Simulation summary

* triclinic AlY3La4O12 (space group P-1): evGW@r2SCAN calculated band gap 8.0 eV
* trigonal SnGe4Si7 (space group P3m1): GFN1-xTB (tight binding) shear modulus (Hill average) 35.49 GPa, Young's modulus (Hill average) 92.23 GPa, elastic constant C11 128.3 GPa, elastic constant C12 54.82 GPa, elastic constant C13 44.49 GPa, elastic constant C33 145.5 GPa
* tetragonal GaCu8 (space group I4/mmm), uniaxial [001] strain of +1%: DFT (PBEsol) density of states within about 0.2 eV of the Fermi level 0.324 states/eV per atom, energy relative to the unstrained cell 0.244 meV/atom, uniaxial stress, positive in tension 0.740 GPa
* cubic Fe3CrS4 (space group P-43m): r2SCAN+SOC (remark: doubtful) net moment 1.0 μB/atom
* tetragonal Ba2AsH (space group P4/nmm): HSE06 hybrid DFT lattice constant a 4.977 Å, lattice constant c 9.250 Å, density 5.081 g/cm³, mean distance to the nearest neighbour 2.764 Å
* tetragonal Sn2Ni4Ir2C (space group P4/mmm): r2SCAN meta-GGA volume 13 Å³/atom
* monoclinic Mo4ZrHfO16 (space group C2), under 5 GPa pressure: GLLB-SC (remark: doubtful) mean electron mass 2.36 m_e
* tetragonal GaFe7 (space group I4/mmm): r2SCAN meta-GGA bulk modulus 168 GPa
* trigonal Ti6O (space group P-31m), uniaxial [0001] strain of -1%: optB86b-vdW density of states within about 0.2 eV of the Fermi level 0.774 states/eV per atom
* monoclinic NiCo2Ti3 (space group C2/c), uniaxial [001] strain of -2.25%: MACE-MPA-0 (machine-learned potential) volume 13 Å³/atom
* Fe3CoNi4 (space group C2/m): MACE-MPA-0 (machine-learned potential) (remark: without LO-TO splitting) top optical phonon 249 cm-1
* monoclinic BaSbO3 (space group C2/m), uniaxial [001] strain of +2.25%: r2SCAN meta-GGA mean electron mass 0.26 m_e
* trigonal Al4CuNi (space group P3m1), -3% (10-10) biaxial strain: DFT (PBEsol) (remark: doubtful) energy relative to the unstrained cell 16.73 meV/atom
* Cr2TeO6 (space group P42/mnm), no spin: PBEsol+U (remark: doubtful: it includes the strain energy of another functional's geometry) energy relative to the ferromagnetic start 2201 meV per Cr atom
* orthorhombic AlInScAg (space group Pmmm): vdW-DF density of states within about 0.2 eV of the Fermi level 0.558 states/eV per atom, mean Fermi velocity 5.944 10⁵ m/s
* tetragonal Na3PO4 (space group I-42m): SevenNet-0 (machine-learned potential) volume 14 Å³/atom
* CaAsP (space group Pna21): DFT (PBEsol) calculated smallest direct gap 0.991 eV
* monoclinic SnPbK2GeSe4 (space group Cm): DFT (PBEsol) median energy of the optical transitions 3.396 eV
* monoclinic Mn5Li7O12 (space group P2/m), -3% (100) biaxial strain: DFT (PBEsol) lattice constant a 4.911 Å, lattice constant b 8.179 Å, lattice constant c 4.850 Å, density 4.614 g/cm³, mean distance to the nearest neighbour 1.920 Å, shortest distance from Mn to its first shell of neighbours 1.869 Å
* trigonal GaIn7Te3Se5 (space group P3m1), under 1.5 GPa pressure: r2SCAN+rVV10 calculated smallest direct gap 0.390 eV
* orthorhombic Ni2PdPtFe4 (space group Cmmm), under 5 GPa pressure: DFT (PBEsol) net moment 1.6 μB/atom
* orthorhombic MoVTi2Se8 (space group Pmm2): r2SCAN+rVV10 energy of formation -0.9 eV/atom
* monoclinic PbGeSi3 (space group C2/m): MACE-MPA-0 (machine-learned potential) bulk modulus 61 GPa
* Ba2AgAl2O6 (space group C2/m): r2SCAN meta-GGA density 4.727 g/cm³, mean distance to the nearest neighbour 1.943 Å, lattice constant a 11.85 Å, lattice constant b 5.719 Å, lattice constant c 6.024 Å, β of the conventional cell 113.6 °
* cubic CdFe4Ta (space group F-43m): SOGGA11 net moment 1.0 μB/atom
* rhombohedral SnCaCl6 (space group R-3): DFT-LDA shear modulus (Hill average) 15.37 GPa, Young's modulus (Hill average) 40.40 GPa, elastic constant C11 56.76 GPa, elastic constant C12 24.70 GPa, elastic constant C13 27.25 GPa
* Ta3Nb2CrC6 (space group P3m1): DFT (PBEsol) net moment 0.1 μB/atom
* monoclinic In2Cu2S3Te (space group C2), under 4 GPa pressure: HSE06 hybrid DFT lattice constant a 12.63 Å, lattice constant b 5.632 Å, lattice constant c 5.605 Å, density 5.400 g/cm³, mean distance to the nearest neighbour 2.368 Å, shortest distance from In to its first shell of neighbours 2.454 Å
* triclinic SrSbS4 (space group P-1), -1.5% (001) biaxial strain: r2SCANh calculated band gap 1.8 eV
* hexagonal Al6Ga2Co (space group P-62m): DFT (PBEsol) density of states within about 0.2 eV of the Fermi level 0.288 states/eV per atom, shear modulus (Hill average) 44.69 GPa, Young's modulus (Hill average) 114.8 GPa, elastic constant C11 175.2 GPa, elastic constant C12 49.92 GPa, elastic constant C13 68.40 GPa
* trigonal MoRe2Se2Te4 (space group P3m1): TASK calculated band gap 0.0 eV
* hcp Cu, +4.5% (0001) biaxial strain: r2SCAN meta-GGA lowest optical phonon at the zone centre (negative if imaginary) 126.5 cm⁻¹